DFT results

HSE06 predicts that N on As's site next to Se on As's site in zinc-blende GaAs in F-43m (charge 0, spin 1/2, about Cs symmetry, nucleus: Se with 4 Ga at 2.53 to 2.70 Å, part of the defect, 2.7 Å from the atom with the most spin) (remark: this charge is never the stable one; the cell is far too small for this state; rough, as it's sensitive to the k-mesh; the isotropic part lacks core polarization; in a test radical the isotropic part was over 25% off the all-electron value) has a smallest-magnitude principal value of the ⁷⁷Se hyperfine tensor of 60.4 MHz, a principal ⁷⁷Se hyperfine coupling constant (second largest in magnitude) of 63.6 MHz and a selenium-77 hyperfine interaction tensor eigenvalue with the largest absolute value of 78.8 MHz.